Calculated properties

Calculations on Al5InAg [P4/mmm] with r2SCAN yield a theoretical density of 4.424 g cm⁻³, an average nearest-neighbor distance of 2.855 Å, a unit-cell parameter a of 4.028 Å, a lattice constant c of 8.272 Å and a mean first-shell distance ⟨R⟩ for the Al site of 2.858 Å.

With r2SCAN, we obtain for Ca3SO6 [R-3] a theoretical density of 3.658 g cm⁻³, an average nearest-neighbor distance of 1.876 Å, a unit-cell parameter a of 5.497 Å, a lattice constant c of 12.92 Å and a mean distance between the sulfur site and the 6 closest atoms of 1.678 Å.

Calculations on Cu2MgGeTe4 [Pmm2] with r2SCAN yield a theoretical density of 5.338 g cm⁻³ and an average nearest-neighbor distance of 2.595 Å.

With r2SCAN, we obtain for Cu2Au3 [R-3m] a theoretical density of 15.46 g cm⁻³, an average nearest-neighbor distance of 2.656 Å, a unit-cell parameter a of 2.870 Å, a lattice constant c of 32.42 Å and a mean distance between the gold site and the 12 closest atoms of 2.820 Å.

Calculations on gupeiite (Fe3Si) (+1.2% uniaxial strain along [001]) with PBEsol yield a theoretical density of 7.666 g cm⁻³, an average nearest-neighbor distance of 2.397 Å, a minimum first-shell distance around Fe of 2.397 Å, a longest Fe bond length in the first coordination shell of 2.397 Å and a mean transverse strain ε_trans of -0.442 %. When unstrained Fe3Si (cubic, Fm-3m) is measured, the density is 7.23 g/cm³.

With r2SCAN, we obtain for YO3 [Cmcm] a theoretical density of 4.979 g cm⁻³, an average nearest-neighbor distance of 1.757 Å, a unit-cell parameter a of 3.883 Å, a cell parameter along the b axis of 11.59 Å, a lattice constant c of 4.058 Å and a mean distance between the yttrium site and the 4 closest atoms of 2.264 Å.

Calculations on TaLuN2O [P21/c] with PBEsol yield a theoretical density of 10.93 g cm⁻³, an average nearest-neighbor distance of 2.047 Å, a unit-cell parameter a of 5.750 Å, a cell parameter along the b axis of 5.549 Å, a lattice constant c of 7.616 Å and an interaxial angle β in the conventional cell of 90.29 degrees.

Calculations on AlBiO3 [P21/m] with HSE06 yield a theoretical density of 7.157 g cm⁻³, an average nearest-neighbor distance of 1.877 Å, a unit-cell parameter a of 5.903 Å, a cell parameter along the b axis of 3.616 Å, a lattice constant c of 6.553 Å and an interaxial angle β in the conventional cell of 109.6 degrees. Measurements on AlBiO3 (perovskite, R3c) find a density of 8.201 g/cm³ (from unit-cell volume).

Calculations on Ga3N2As [R3] with r2SCAN yield a theoretical density of 5.856 g cm⁻³, an average nearest-neighbor distance of 2.049 Å, a unit-cell parameter a of 6.001 Å, a lattice constant c of 17.03 Å and a mean distance between the arsenic site and the 4 closest atoms of 2.329 Å.

Calculations on ZnGeF6 [P-31c] with PBEsol yield a theoretical density of 4.480 g cm⁻³, an average nearest-neighbor distance of 1.843 Å, a unit-cell parameter a of 4.883 Å, a lattice constant c of 9.049 Å and a mean distance between the germanium site and the 6 closest atoms of 1.816 Å.

With r2SCAN, we obtain for Fe3N2 [I4/mmm] (spins alternating (100) planes) a theoretical density of 6.584 g cm⁻³ and an average nearest-neighbor distance of 1.937 Å.

Calculations on Al2GaSc2N5 [I-4m2] with r2SCAN yield a theoretical density of 3.869 g cm⁻³, an average nearest-neighbor distance of 1.972 Å, a unit-cell parameter a of 3.244 Å, a lattice constant c of 23.13 Å and a mean distance between the scandium site and the 4 closest atoms of 2.083 Å.

With r2SCAN, we obtain for GaPt2Sc [Cmcm] a theoretical density of 12.66 g cm⁻³, an average nearest-neighbor distance of 2.619 Å, a unit-cell parameter a of 3.444 Å, a cell parameter along the b axis of 10.66 Å, a lattice constant c of 7.211 Å and a mean distance between the gallium site and the 9 closest atoms of 2.693 Å.

With r2SCAN, we obtain for ZrWGe [P4/nmm] a theoretical density of 10.84 g cm⁻³, an average nearest-neighbor distance of 2.729 Å, a unit-cell parameter a of 3.814 Å, a lattice constant c of 7.321 Å and a mean distance between the tungsten site and the 8 closest atoms of 2.706 Å.

Calculations on RuFe2Cr [I4/mmm] with PBEsol (remark: doubtful) yield a theoretical density of 9.726 g cm⁻³, an average nearest-neighbor distance of 2.505 Å, a unit-cell parameter a of 3.542 Å, a lattice constant c of 7.206 Å and a mean distance between the ruthenium site and the 12 closest atoms of 2.519 Å.

With HSE06+D3, we obtain for H8TiAs2F6 [P-3m1] a theoretical density of 2.702 g cm⁻³, an average nearest-neighbor distance of 1.643 Å, a unit-cell parameter a of 6.539 Å, a lattice constant c of 5.308 Å and a mean distance between the arsenic site and the 4 closest atoms of 1.480 Å.